Ag2GeTeO6 (space group No. 146), at the lattice parameters of Ag2SiTeO6 by r²SCAN → lowest ω_opt(Γ) (< 0 if imaginary) 80.63 1/cm
ordered Sn0.125Si0.875 (space group No. 8), -0.8% biaxial strain parallel to (001) by r²SCAN → lowest ω_opt(Γ) (< 0 if imaginary) 74.76 1/cm
PtAg3 (space group Pm-3m), +2% biaxial strain in the (111) plane by EAM (force field) → lowest ω_opt(Γ) (< 0 if imaginary) 90.78 1/cm
RbSc2F7 (space group No. 65) by r²SCAN → lowest ω_opt(Γ) (< 0 if imaginary) 69.76 1/cm, mean electronic dielectric constant ε∞ 2.343, long-wavelength refractive index n∞ averaged over polarisation directions 1.531
Lu2NO (space group R-3m) by MACE-MPA-0 (machine-learned potential) → lowest ω_opt(Γ) (< 0 if imaginary) 114.0 1/cm
Sc4S (space group No. 166) by GGA-PBEsol → lowest ω_opt(Γ) (< 0 if imaginary) 80.75 1/cm
VNi5 (space group Cmmm) by HSE → lowest ω_opt(Γ) (< 0 if imaginary) 168.9 1/cm
V2Al (space group No. 63), at 3 gigapascals by HSE → lowest ω_opt(Γ) (< 0 if imaginary) -106.8 1/cm
Hf3P4 (space group I-43d) by GGA-PBEsol → lowest ω_opt(Γ) (< 0 if imaginary) 80.27 1/cm
HfZrNbTe6 (space group No. 156), (0001)-plane biaxial strain: +1.6%, cell clamped out of plane by rVV10 → lowest ω_opt(Γ) (< 0 if imaginary) 18.74 1/cm
tin(II) bromide (space group No. 12), uniaxial [100] strain of +0.75% by rVV10 → lowest ω_opt(Γ) (< 0 if imaginary) 24.56 1/cm
ordered YPd2Sn0.5Si1.5 (space group No. 38) by GGA-PBEsol → lowest ω_opt(Γ) (< 0 if imaginary) 72.15 1/cm